Calculated properties

atomic O adsorbed on hydroxylated bixbyite Y2O3(111), with 3.1 bridging OH per nm², θ = 0.52 nm⁻²
functional: r2SCAN+rVV10
remark: a bond of the surface opens
shortest adsorbate–surface O–Y distance: 2.29 Å
minimum O–O bond length, adsorbate to surface: 1.50 Å